Computed values

* InGaAl2Br8 (P-3m1): r2SCAN+rVV10 in-plane (ab) hole effective mass 3.5 m_e, hole effective mass along c 8.9 m_e
* orthorhombic AuGeSi (Pmm2, No. 25): r2SCAN volume-specific absorption cross-section σ<sub>abs</sub>/V of a small sphere in H₂O (400–700 nm) 13 μm²/μm³, volume-specific absorption cross-section σ<sub>abs</sub>/V of a small sphere in H₂O (700–1350 nm) 3.6 μm²/μm³
* Ba2RhPtGa (P4/nmm): r2SCAN position of the reflectivity dip 720 nm, reflectance R(λ<sub>dip</sub>) 34 %
* Y2Rh5ZnB2 (P4/mbm, no. 127): r2SCAN zz component of the Y electric-field-gradient tensor in its principal axis system 10.0 ×10²¹ V/m², quadrupole asymmetry parameter for yttrium 0.52, zz component of the Zn electric-field-gradient tensor in its principal axis system 2.17 ×10²¹ V/m², quadrupole asymmetry parameter for zinc 0.00, Zn NQCC (absolute value) 6.41 MHz, highest NQR transition frequency for Zn 1.92 MHz